First-principles data

HCl adsorbed on Si-terminated NiSi2(111) precovered with 15.6 Ni per nm², 1.15 nm² cell
functional: rev-vdW-DF2
nearest surface Ni distance from adsorbate Cl: 2.39 Å
intra-adsorbate Cl–H bond length: 1.30 Å

SiHCl₂(ads) on the mixed Ni–Si termination of NiSi(010) (unit cell edges b < a < c)
functional: rev-vdW-DF2
remark: some starts fell apart, so it may be short-lived
nearest surface Ni distance from adsorbate Cl: 2.26 Å
minimum Si(ads)-Si(surf) bond distance: 2.40 Å
r_max(Cl–Si), adsorbate-internal bonds: 2.47 Å
intra-adsorbate Si–H bond length: 1.49 Å